Ag(111) with 0.9 Cl per nm² on its terrace, etch step *Ag + *Cl → AgCl(g) (the Ag is an adatom, and takes Cl from the terrace), 1.15 nm² cell by transition-state theory on rev-vdW-DF2//r²SCAN+rVV10 (remark: not checked against measurements; the products lie above the transition state; the saddle may be that of another motion) => log10 k for crossing the barrier at 25 °C (k in s⁻¹) 11.1, log10 k for crossing the barrier at 250 °C (k in s⁻¹) 11.6, log10 k for crossing the barrier at 600 °C (k in s⁻¹) 11.9
2×1 reconstruction of the clean Si(001) surface, reaction SiH3Cl(g) → SiH2Cl* + H* (dissociative adsorption; SiH2Cl goes to the Ge atom and H to the Si atom) at neighbouring atoms of two dimers in one row (bare Si and bare Ge), 2.36 nm² cell by transition-state theory on rev-vdW-DF2//r²SCAN+rVV10 (remark: r2SCAN+rVV10 missed its lab check on barriers; a state with two lone dangling bonds may have a lower, spin-polarized form) => log₁₀ of the first-order rate constant for reaction from the adsorbed state, in s⁻¹, at 800 °C 9.5, log₁₀ of the first-order rate constant for reaction from the adsorbed state, in s⁻¹, at 1000 °C 9.8
hydroxylated α-cristobalite SiO2(101) with 4.9 single silanols per nm², reaction Zr-O-H* + Hf(NMe2)4 → Zr-O-Hf(NMe2)3* + HNMe2 (next cycle's ligand exchange; following O-H* + ZrCl4 → O-ZrCl3* + HCl and then O-ZrCl3* + H2O → O-ZrCl2(OH)* + HCl and then O-ZrCl2(OH)* + H2O → O-ZrCl(OH)2* + HCl and then O-ZrCl(OH)2* + H2O → O-Zr(OH)3* + HCl; the grafted Zr is bonded to one O and one OH of the surface), 1.63 nm² cell by transition-state theory on rev-vdW-DF2//r²SCAN+rVV10 (remark: r2SCAN+rVV10 missed its lab check on barriers; a lower path may exist; the products lie above the transition state) => log₁₀ of the first-order rate constant for reaction from the adsorbed state, in s⁻¹, at 100 °C 11.9, log₁₀ of the first-order rate constant for reaction from the adsorbed state, in s⁻¹, at 200 °C 12.0, log₁₀ of the first-order rate constant for reaction from the adsorbed state, in s⁻¹, at 300 °C 12.1, log₁₀ of the first-order rate constant for reaction from the adsorbed state, in s⁻¹, at 400 °C 12.2
β-Si3N4(0001), surface coverage 6.0 NH2 nm⁻² and 6.0 NH nm⁻², reaction N-H* + Hf(NMe2)4 → N-Hf(NMe2)3* + HNMe2 (first ligand exchange), 1.50 nm² cell by transition-state theory on rev-vdW-DF2//r²SCAN+rVV10 (remark: r2SCAN+rVV10 missed its lab check on barriers) => log₁₀ of the first-order rate constant for reaction from the adsorbed state, in s⁻¹, at 100 °C 3.3, log₁₀ of the first-order rate constant for reaction from the adsorbed state, in s⁻¹, at 200 °C 5.3, log₁₀ of the first-order rate constant for reaction from the adsorbed state, in s⁻¹, at 300 °C 6.6, log₁₀ of the first-order rate constant for reaction from the adsorbed state, in s⁻¹, at 400 °C 7.5
H-covered Si(001)-(2×1) with rebonded SB step edges, apart from the reacting sites, reaction B(CH3)3(g) → B(CH3)2* + CH3* (dissociative adsorption) at two neighbouring rebonded atoms at a step's foot (bare Si and bare Si), 4.73 nm² cell by transition-state theory on rev-vdW-DF2//r²SCAN+rVV10 (remark: r2SCAN+rVV10 missed its lab check on barriers) => log₁₀ of the first-order rate constant for reaction from the adsorbed state, in s⁻¹, at 800 °C 11.3, log₁₀ of the first-order rate constant for reaction from the adsorbed state, in s⁻¹, at 1000 °C 11.5
bare anatase TiO2 (101) slab, etch step *OH + *OH → *O + H2O(g) (H2O forming from OH and a neighbouring OH; once the site has reacted with 2 HF), 1.16 nm² cell by transition-state theory on RPBE//r²SCAN+rVV10 (remark: not checked against measurements; the initial surface may have a lower form; the products lie above the transition state) => log10 k for crossing the barrier at 25 °C (k in s⁻¹) 1.7, log10 k for crossing the barrier at 250 °C (k in s⁻¹) 6.1, log10 k for crossing the barrier at 600 °C (k in s⁻¹) 8.4
Ru(0001) with a 0.25 ML p(2×2) O overlayer in hcp hollow sites, reaction RuCp2 → C10H9Ru* + H* (dissociative adsorption), 1.01 nm² cell by transition-state theory on r²SCAN+rVV10 (remark: this method missed its lab check on barriers) => log₁₀ of the first-order rate constant for reaction from the adsorbed state, in s⁻¹, at 100 °C 10.6, log₁₀ of the first-order rate constant for reaction from the adsorbed state, in s⁻¹, at 200 °C 11.2, log₁₀ of the first-order rate constant for reaction from the adsorbed state, in s⁻¹, at 300 °C 11.6, log₁₀ of the first-order rate constant for reaction from the adsorbed state, in s⁻¹, at 400 °C 11.9
hydroxylated α-Al2O3(0001), with 15.3 bridging OH per nm², reaction O-H* + ZrCl4 → O-ZrCl3* + HCl (first ligand exchange), 1.37 nm² cell by transition-state theory on RPBE//r²SCAN+rVV10 (remark: r2SCAN+rVV10 missed its lab check on barriers) => log₁₀ of the first-order rate constant for reaction from the adsorbed state, in s⁻¹, at 100 °C 0.6, log₁₀ of the first-order rate constant for reaction from the adsorbed state, in s⁻¹, at 200 °C 3.2, log₁₀ of the first-order rate constant for reaction from the adsorbed state, in s⁻¹, at 300 °C 5.0, log₁₀ of the first-order rate constant for reaction from the adsorbed state, in s⁻¹, at 400 °C 6.2